Calculated properties

DFT (r2SCAN) gives Sr3BaSi2 in Pmc2_1 (T = 600 K) a 50% quantile of the κ_L-weighted phonon frequency distribution for a 100 nm grain size of 38 cm^-1 and a 90% quantile of the κ_L-weighted phonon frequency distribution for a 100 nm grain size of 121 cm^-1.
DFT (r2SCAN) gives ZnTi(BO3)2 in P21/c (at 600 K) a 50% quantile of the κ_L-weighted phonon frequency distribution for a 100 nm grain size of 123 cm^-1 and a 90% quantile of the κ_L-weighted phonon frequency distribution for a 100 nm grain size of 527 cm^-1.
DFT (r2SCAN) gives PdNa2P2O7 in C2/c (T = 600 K) a 50% quantile of the κ_L-weighted phonon frequency distribution for a 100 nm grain size of 50 cm^-1 and a 90% quantile of the κ_L-weighted phonon frequency distribution for a 100 nm grain size of 303 cm^-1.
r2SCAN+U gives CrSc2MnO6 in P2_1/c (T = 600 K) a 50% quantile of the κ_L-weighted phonon frequency distribution for a 100 nm grain size of 105 cm^-1 and a 90% quantile of the κ_L-weighted phonon frequency distribution for a 100 nm grain size of 377 cm^-1.
DFT (r2SCAN) predicts that MnNd2BaS5 in I4/mcm (T = 300 K) has a 50% quantile of the κ_L-weighted phonon frequency distribution for a 100 nm grain size of 48 cm^-1 and a 90% quantile of the κ_L-weighted phonon frequency distribution for a 100 nm grain size of 159 cm^-1.
r2SCAN+U gives CoGeO3 in C2/c (at 300 K) a 50% quantile of the κ_L-weighted phonon frequency distribution for a 100 nm grain size of 87 cm^-1 and a 90% quantile of the κ_L-weighted phonon frequency distribution for a 100 nm grain size of 226 cm^-1.
DFT (r2SCAN) gives PtZnCuO4 in Imma (T = 600 K) a 50% quantile of the κ_L-weighted phonon frequency distribution for a 100 nm grain size of 80 cm^-1 and a 90% quantile of the κ_L-weighted phonon frequency distribution for a 100 nm grain size of 230 cm^-1.
r2SCAN+U predicts that VNbO4 in P2/c (T = 300 K) has a 50% quantile of the κ_L-weighted phonon frequency distribution for a 100 nm grain size of 121 cm^-1 and a 90% quantile of the κ_L-weighted phonon frequency distribution for a 100 nm grain size of 307 cm^-1.
DFT (r2SCAN) predicts that Gd2OSe2 in Pnma (T = 600 K) has a 50% quantile of the κ_L-weighted phonon frequency distribution for a 100 nm grain size of 51 cm^-1 and a 90% quantile of the κ_L-weighted phonon frequency distribution for a 100 nm grain size of 155 cm^-1.
r2SCAN+U gives Sr2FeAsO6 in Fm-3m (at 300 K) a 50% quantile of the κ_L-weighted phonon frequency distribution for a 100 nm grain size of 127 cm^-1 and a 90% quantile of the κ_L-weighted phonon frequency distribution for a 100 nm grain size of 288 cm^-1.
r2SCAN+U predicts that Ca2MnSbO6 in P21/m (at 300 K) has a 50% quantile of the κ_L-weighted phonon frequency distribution for a 100 nm grain size of 87 cm^-1 and a 90% quantile of the κ_L-weighted phonon frequency distribution for a 100 nm grain size of 330 cm^-1.
r2SCAN+rVV10 gives Cs2BeCrS4 in Fddd (at 300 K) a 50% quantile of the κ_L-weighted phonon frequency distribution for a 100 nm grain size of 47 cm^-1 and a 90% quantile of the κ_L-weighted phonon frequency distribution for a 100 nm grain size of 233 cm^-1.
DFT (r2SCAN) gives M'-erbium orthotantalate (T = 300 K) a 50% quantile of the κ_L-weighted phonon frequency distribution for a 100 nm grain size of 86 cm^-1 and a 90% quantile of the κ_L-weighted phonon frequency distribution for a 100 nm grain size of 368 cm^-1.
r2SCAN+rVV10 gives ZrGeTeSe3 in Cmc2_1 (T = 600 K) a 50% quantile of the κ_L-weighted phonon frequency distribution for a 100 nm grain size of 46 cm^-1 and a 90% quantile of the κ_L-weighted phonon frequency distribution for a 100 nm grain size of 96 cm^-1.
DFT (r2SCAN) gives distrontium titanate in P2_1/c (T = 300 K) a 50% quantile of the κ_L-weighted phonon frequency distribution for a 100 nm grain size of 58 cm^-1 and a 90% quantile of the κ_L-weighted phonon frequency distribution for a 100 nm grain size of 298 cm^-1.
r2SCAN+rVV10 predicts that Al2EuSe4 in Cccm (T = 600 K) has a 50% quantile of the κ_L-weighted phonon frequency distribution for a 100 nm grain size of 51 cm^-1 and a 90% quantile of the κ_L-weighted phonon frequency distribution for a 100 nm grain size of 187 cm^-1.
r2SCAN+U predicts that NaFe2HP2O8 in P-1 (T = 300 K) has a 50% quantile of the κ_L-weighted phonon frequency distribution for a 100 nm grain size of 42 cm^-1 and a 90% quantile of the κ_L-weighted phonon frequency distribution for a 100 nm grain size of 153 cm^-1.
DFT (r2SCAN) predicts that Ba2YAg5S6 in C2/m (at 300 K) has a 50% quantile of the κ_L-weighted phonon frequency distribution for a 100 nm grain size of 44 cm^-1 and a 90% quantile of the κ_L-weighted phonon frequency distribution for a 100 nm grain size of 149 cm^-1.
DFT (r2SCAN) gives barium vanadium trisulfide in Cc (T = 600 K) a 50% quantile of the κ_L-weighted phonon frequency distribution for a 100 nm grain size of 46 cm^-1 and a 90% quantile of the κ_L-weighted phonon frequency distribution for a 100 nm grain size of 282 cm^-1.
DFT (r2SCAN) gives GaNd3O6 in Cmc2_1 (T = 600 K) a 50% quantile of the κ_L-weighted phonon frequency distribution for a 100 nm grain size of 56 cm^-1 and a 90% quantile of the κ_L-weighted phonon frequency distribution for a 100 nm grain size of 181 cm^-1.
DFT (r2SCAN) gives ZnMg5O6 in C2/m (T = 300 K) a 50% quantile of the κ_L-weighted phonon frequency distribution for a 100 nm grain size of 219 cm^-1 and a 90% quantile of the κ_L-weighted phonon frequency distribution for a 100 nm grain size of 441 cm^-1.
DFT (r2SCAN) gives catamarcaite Cu6GeWS8 (T = 300 K) a 50% quantile of the κ_L-weighted phonon frequency distribution for a 100 nm grain size of 43 cm^-1 and a 90% quantile of the κ_L-weighted phonon frequency distribution for a 100 nm grain size of 64 cm^-1.
DFT (r2SCAN) predicts that AuSbO4 in Cc (T = 600 K) has a 50% quantile of the κ_L-weighted phonon frequency distribution for a 100 nm grain size of 72 cm^-1 and a 90% quantile of the κ_L-weighted phonon frequency distribution for a 100 nm grain size of 178 cm^-1.
r2SCAN+U predicts that VMnO4 in Imma (T = 300 K) has a 50% quantile of the κ_L-weighted phonon frequency distribution for a 100 nm grain size of 135 cm^-1 and a 90% quantile of the κ_L-weighted phonon frequency distribution for a 100 nm grain size of 372 cm^-1.